{"formula": "monoclinic Mg17NiZn11", "sg": "#8", "xc": "DFT-PBE", "largest single-site spin moment (m_max) [μ_B]": 0.000}
{"formula": "trigonal Sr2SiMnO6", "sg": "#164", "xc": "DFT-PBE", "remark": "not the ground state", "largest single-site spin moment (m_max) [μ_B]": 2.790}
{"formula": "monoclinic Sc2BiFeO6", "sg": "#8", "case": "under biaxial strain of +2% in the (001) plane, other dimensions fixed", "xc": "PBE+U", "largest single-site spin moment (m_max) [μ_B]": 3.768}
{"formula": "Cs2NaCoF6", "sg": "R-3m", "case": "+0.5% biaxial strain in the (0001) plane", "xc": "DFT-PBE", "largest single-site spin moment (m_max) [μ_B]": 1.835}